First-principles data

[PBEsol] Au5Sn (R32): formation energy per atom = -0.06 eV atom⁻¹; vs measured: formation enthalpy -34.8 kJ/mol (ζ′, hcp)
[PET-MAD-S 1.6+D3(BJ) (machine-learned potential)] In3PAsSb (Imm2, no. 44): formation energy per atom = -0.28 eV atom⁻¹